According to r2SCAN-L, tetragonal Al1 Ge1 Pt5 in P4/mmm, no. 123 has a formation enthalpy of -0.5 eV atom⁻¹.
According to r2SCAN+D3(BJ), orthorhombic arsenic dioxide in Pmna, no. 53 has a ρ of 4.571 g/cm^3, an average nearest-neighbor distance of 1.791 Å, a lattice parameter a of 5.917 Å, a unit-cell parameter b of 4.899 Å, a lattice parameter c of 5.360 Å and a ⟨d⟩ from the As site to its 2 NNs of 1.784 Å.
At the r²SCAN level, orthorhombic Cu1 Pd2 Rh2 in Cmcm, no. 63 (on the lattice of Ni2Pd2Cu) shows a mean density of states in a window of roughly ±0.2 eV centred on EF of 1.342 states/eV per atom.
At the PET-MAD-S 1.6 (machine-learned potential) level, rhombohedral C5 Nb2 Ta2 Ti1 in R3m, no. 160 (at 8 GPa) shows an average volume per atom of 11 Å3/atom.
According to LDA (VWN), hexagonal Cu1 Si1 Ta1 in P63/mmc, no. 194 has a mean density of states in a window of roughly ±0.2 eV centred on EF of 0.305 states/eV per atom.
According to r²SCAN, tetragonal Al1 Nb4 Ru5 in P4/mmm, no. 123 has a mean density of states in a window of roughly ±0.2 eV centred on EF of 0.848 states/eV per atom.
At the HSE06 level, orthorhombic Al2 N4 Sc1 Y1 in Cmmm, no. 65 (at 6 GPa) shows a calculated minimum vertical band gap of 1.846 eV.
According to r²SCAN, Zr3As4 in I-43d (-1.6% uniaxial strain along [001]) has a calculated electronic band gap of 0.0 eV.
According to HISS, C4H10N2O4 in Pccn (-2% biaxial strain in the (010) plane) (remark: doubtful) has a direction-averaged hole mass mh (harmonic mean) of 2.902 m_0.
At the HSE06 level, Cd4SSe2Te in R3m shows a calculated minimum vertical band gap of 0.829 eV.
According to PBEsol, rhombohedral F6 Ga1 Ni1 in R-3, no. 148 (spins ferromagnetic) has a magnetic moment of 0.1 μB per atom.
At the PET-OMAD-S (machine-learned potential) level, brookite TiO2 in Pbca (+3.38% shear strain between [001] and [010]) shows an elastic strain energy of 2.979 meV per atom and a shear stress component of 2.702 GPa.